Q: What does DFT-PBEsol give for monoclinic intermetallic Zr$_{2}$NbV$_{2}$Re (C2/m) (-1.5% (010) biaxial strain)?
A: The N(E) within ~0.2 eV of E$_{F}$ is 1.112 states/eV per atom, the E$_{strained}$ − E$_{unstrained}$ is 6.578 meV per atom and the average of the two in-plane principal stresses (tension taken as positive) is -4.019 GPa.

Q: What does revPBE give for tetragonal tungsten silicide (-1% (100) biaxial strain)?
A: The N(E) within ~0.2 eV of E$_{F}$ is 0.087 states/eV per atom, the E$_{strained}$ − E$_{unstrained}$ is 4.464 meV per atom and the average of the two in-plane principal stresses (tension taken as positive) is -5.300 GPa.

Q: What does DFT-PBEsol give for alpha-zirconium (P6$_{3}$/mmc) (+3% (10$\bar{1}$0) biaxial strain)?
A: The N(E) within ~0.2 eV of E$_{F}$ is 1.169 states/eV per atom, the average Fermi velocity is 3.226 10⁵ m/s, the E$_{strained}$ − E$_{unstrained}$ is 19.98 meV per atom and the average of the two in-plane principal stresses (tension taken as positive) is 4.593 GPa.

Task: estimate the DFT-PBEsol result for monoclinic nickel palladium germanide Ni$_{3}$PdGe$_{4}$ (Pm) ([001]–[010] shear strain: +3%).
Answer: N(E) within ~0.2 eV of E$_{F}$ 0.324 states/eV per atom, E$_{strained}$ − E$_{unstrained}$ 2.844 meV per atom and τ 2.167 GPa

Q: What does DFT (LDA) give for cubic intermetallic PdTi (Pm$\bar{3}$m) (in the unit cell of CoTi)?
A: The N(E) within ~0.2 eV of E$_{F}$ is 1.342 states/eV per atom and the average Fermi velocity is 4.198 10⁵ m/s.

Q: What does DFT-PBE give for rhombohedral intermetallic TiNbNi$_{4}$Al$_{2}$ (R$\bar{3}$m) (in the unit cell of TiNbRu$_{4}$Al$_{2}$)?
A: The N(E) within ~0.2 eV of E$_{F}$ is 0.906 states/eV per atom.

Q: What does DFT-PBE give for trigonal C4 Pb1 Si4 Sn1 (P3m1)?
A: The N(E) within ~0.2 eV of E$_{F}$ is 0.184 states/eV per atom.

Q: What does RPBE give for tetragonal yttrium ruthenium silicide YRu$_{2}$Si$_{2}$ (I4/mmm) (at a pressure of 4 GPa)?
A: The N(E) within ~0.2 eV of E$_{F}$ is 0.527 states/eV per atom.

Q: What does DFT-PBE give for L10 ZnPd (P4/mmm)?
A: The N(E) within ~0.2 eV of E$_{F}$ is 0.222 states/eV per atom, the average Fermi velocity is 10.54 10⁵ m/s, the ħω_p (directional average) is 7.038 eV, the ħω_p,ab is 6.042 eV, the bare c-axis plasma frequency ω$_{p}$,c is 8.695 eV and the ρ$_{0λ}$ averaged over transport directions is 11.44 10⁻¹⁶ Ω m².

Task: estimate the DFT-r2SCAN result for RuRhAg2 (P4/mmm).
Answer: N(E) within ~0.2 eV of E$_{F}$ 1.509 states/eV per atom and average Fermi velocity 2.759 10⁵ m/s

Q: What does PBE+D3(BJ) give for 1T'-tantalum(IV) telluride (C2/m) (uniaxial strain ε = +1% along [100])?
A: The N(E) within ~0.2 eV of E$_{F}$ is 0.353 states/eV per atom, the E$_{strained}$ − E$_{unstrained}$ is 0.420 meV per atom and the axial stress under uniaxial loading (tensile positive) is 0.553 GPa.

Q: What does DFT-PBE give for orthorhombic intermetallic CoPd$_{2}$Ni$_{3}$ (Amm2) (-2.4% (001) biaxial strain)?
A: The N(E) within ~0.2 eV of E$_{F}$ is 1.353 states/eV per atom, the spin polarization near the Fermi level is -75.46 %, the maximum local spin moment is 1.890 Bohr magnetons, the E$_{strained}$ − E$_{unstrained}$ is 9.173 meV per atom and the average of the two in-plane principal stresses (tension taken as positive) is -5.262 GPa.

Task: estimate the DFT (LDA) result for trigonal Mo1 Nb1 S1 Se3 (P3m1) (+0.5% (0001) biaxial strain).
Answer: N(E) within ~0.2 eV of E$_{F}$ 0.455 states/eV per atom

Q: What does DFT-PBEsol give for trigonal As3 B1 In2 (P3m1)?
A: The N(E) within ~0.2 eV of E$_{F}$ is 0.067 states/eV per atom.

Task: estimate the DFT-PBEsol result for orthorhombic B2 C1 Cd1 Ge1 (Ima2) (at a pressure of 9 GPa).
Answer: N(E) within ~0.2 eV of E$_{F}$ 0.223 states/eV per atom

Q: What does DFT-PBEsol give for monoclinic C1 Si7 (Cm)?
A: The N(E) within ~0.2 eV of E$_{F}$ is 0.069 states/eV per atom.

Q: What does DFT-PBEsol give for Ge3Sn (R3m)?
A: The N(E) within ~0.2 eV of E$_{F}$ is 0.084 states/eV per atom.

Task: estimate the revPBE result for Pt4SiGe3 (Pm).
Answer: N(E) within ~0.2 eV of E$_{F}$ 0.252 states/eV per atom

Task: estimate the DFT-PBE result for α-molybdenum diboride (P6/mmm) (in the unit cell of TaB$_{2}$).
Answer: N(E) within ~0.2 eV of E$_{F}$ 0.539 states/eV per atom, average Fermi velocity 5.997 10⁵ m/s, ħω_p (directional average) 7.772 eV, ħω_p,ab 7.401 eV, bare c-axis plasma frequency ω$_{p}$,c 8.465 eV and ρ$_{0λ}$ averaged over transport directions 5.421 10⁻¹⁶ Ω m²

Q: What does rVV10 give for PdTe2 (P-3m1) (at 3 GPa)?
A: The N(E) within ~0.2 eV of E$_{F}$ is 0.517 states/eV per atom and the average Fermi velocity is 6.491 10⁵ m/s.

Task: estimate the DFT-PBE result for hexagonal molybdenum chromium nitride Mo$_{3}$CrN$_{4}$ (P$\bar{6}$m2) (+1.6% biaxial strain in (0001), no Poisson relaxation).
Answer: N(E) within ~0.2 eV of E$_{F}$ 0.582 states/eV per atom, E$_{strained}$ − E$_{unstrained}$ 11.24 meV per atom and average of the two in-plane principal stresses (tension taken as positive) 11.48 GPa

Q: What does DFT-r2SCAN give for W3TiSi5 (Cm)?
A: The N(E) within ~0.2 eV of E$_{F}$ is 0.353 states/eV per atom.

Q: What does SCAN give for rhombohedral magnesium iridium phosphide MgIrP$_{2}$ (R3m)?
A: The N(E) within ~0.2 eV of E$_{F}$ is 0.461 states/eV per atom and the average Fermi velocity is 5.139 10⁵ m/s.

Q: What does DFT-PBE give for tetragonal intermetallic TiNbRu$_{4}$Al$_{2}$ (P4/mmm)?
A: The N(E) within ~0.2 eV of E$_{F}$ is 0.568 states/eV per atom.

Task: estimate the DFT-PBE result for BaAg5 (P6/mmm) (remark: doubtful).
Answer: N(E) within ~0.2 eV of E$_{F}$ 0.532 states/eV per atom

Task: estimate the DFT (LDA) result for LiFeP (P4/nmm) (+1.5% uniaxial strain along [001]).
Answer: N(E) within ~0.2 eV of E$_{F}$ 0.513 states/eV per atom, E$_{strained}$ − E$_{unstrained}$ 0.869 meV per atom and axial stress under uniaxial loading (tensile positive) 1.651 GPa

Task: estimate the PBE+D3(BJ) result for ZnHgSe2 (P-6m2) (remark: doubtful).
Answer: N(E) within ~0.2 eV of E$_{F}$ 0.241 states/eV per atom

Q: What does DFT-PBEsol give for L12 Pt3Ga (Pm-3m) (+1.5% uniaxial strain along [111])?
A: The N(E) within ~0.2 eV of E$_{F}$ is 0.634 states/eV per atom, the average Fermi velocity is 3.512 10⁵ m/s, the E$_{strained}$ − E$_{unstrained}$ is 2.960 meV per atom and the axial stress under uniaxial loading (tensile positive) is 4.274 GPa.

Task: estimate the DFT-r2SCAN result for HfNbO4 (P-4m2, #115) (at 20 GPa).
Answer: N(E) within ~0.2 eV of E$_{F}$ 0.656 states/eV per atom

Q: What does DFT-r2SCAN give for cubic K1 La1 Nb1 O6 Sn1 (F$\bar{4}$3m) (at a pressure of 2.5 GPa)?
A: The N(E) within ~0.2 eV of E$_{F}$ is 0.647 states/eV per atom.

Task: estimate the DFT (LDA) result for tetragonal As1 Co1 La1 O1 (P4/nmm) (at a pressure of 4 GPa).
Answer: N(E) within ~0.2 eV of E$_{F}$ 0.401 states/eV per atom, spin polarization near the Fermi level 13.04 % and maximum local spin moment 0.468 Bohr magnetons

Q: What does optB88-vdW give for SnGe7 (Amm2) (-2% uniaxial strain along [100])?
A: The N(E) within ~0.2 eV of E$_{F}$ is 0.060 states/eV per atom, the E$_{strained}$ − E$_{unstrained}$ is 2.595 meV per atom and the axial stress under uniaxial loading (tensile positive) is -1.693 GPa.